First-principles data

1. Zn(C$_{2}$H$_{5}$)Cl* → ZnCl* + C$_{2}$H$_{5}$* on Rh(111): rev-vdW-DF2 (remark: this method missed its lab check; only an estimate, as no saddle converged; a reactant or product has no intact minimum) E$_{TS}$ − E(gas-phase reactant) -1.44 eV
2. Cu impurity at the hcp Ru (10$\bar{1}$3)[1$\bar{2}$10] symmetric tilt GB, Ru-site substitution, solute areal density 1.5 nm⁻²: LAK + Landauer transport (remark: the same calculation in r2SCAN missed its lab check on pure metals' clean boundaries; may not be converged) excess specific resistance relative to the clean boundary 0.059 fΩ m², area-specific resistance 0.377 fΩ m², 1 − T̄ (T̄ = mean electron transmission probability) 40.1 %, Landauer conductance per unit cross-sectional area 1.063 ×10¹⁵ S/m²
3. HfAl$_{2}$O$_{5}$ glass, reaction Hf-O + HF → Hf-F + H-O of one molecule with one Hf-O bond, one site picked for a low TS, d(Hf–O) = 2.01 Å, CN(attacked Hf) = 6 O, CN(leaving O) = 2 Al + 1 Hf, angles to the bond at O = 107°, 136°: r²SCAN+rVV10 (remark: a learned potential made the glass; other bonds change too; the molecule falls apart with no barrier; the attacked bond doesn't fully break) ΔZPE of reaction (vs. free molecule + bare glass) 0.12 eV
4. amorphous SiO2 with 4.1 OH per nm², full inhibitor layer of (3-aminopropyl)triethoxysilane (bound by APTES + H* → SiC7H18NO2* + C2H6O), 1.45 nm² cell, 1.4 molecules per nm²: optB88-vdW//r²SCAN+rVV10 (remark: r2SCAN+rVV10 missed its lab check on layers' densities and losses; one patch of a glass that a learned potential made; the slab has a lower form) reaction energy per molecule, averaged over the layer -1.58 eV, reaction energy for refilling the vacancy left by the most weakly bound molecule -1.60 eV
5. gaseous RuF2: ωB97M-V//PBE0-D3(BJ) (remark: spin-orbit coupling is treated only roughly) energy of the broken-symmetry triplet relative to the quintet 53.8 kJ/mol
6. W–O bond cleavage in WO$_{2}$(OH)-OWO$_{2}$OH (a cluster model of WO$_{3}$) by HF in aqueous solution, 1 M etchant, 3 more waters treated explicitly, bond from the metal to the incoming group forms first: LC-ωPBE-D3(BJ)/SMD//B3LYP-D4 (remark: this method missed its lab check; the change with temperature is unreliable; the metal has fewer neighbors than in many solids, so may react far more easily than its film; the metal may hold too few waters; ωB97M-V's barriers on metals are below measured ones; forms with a further bridge, which can be much lower, were left out) log10 of the reaction rate per bond in 1/s from the Eyring equation at 80 °C with 1 M etchant 6.0
7. gaseous TeO2Cl2, name: dichlorodioxotellurium: ωB97X-D3(BJ) ZPE correction 0.227 eV, harmonic wavenumber of the lowest-frequency vibration 134 1/cm, highest normal-mode frequency (harmonic) 945 1/cm
8. hafnium zirconium oxide (HfZrO$_{4}$) [Pc], pair made of carbon at the oxygen position and silicon at the hafnium position, atomically ordered alloy, global-minimum geometry for each charge state q: r2SCAN (remark: its two charges lie on unlike sites or axes; not checked against measurements) ε(+/2−) − E$_{v}$ 2.71 eV, pressure coefficient of the (+1/-2) charge transition level with respect to the valence band edge 11 meV/GPa, pressure coefficient of the energy separation from the (+1/-2) level up to the CBM 2 meV/GPa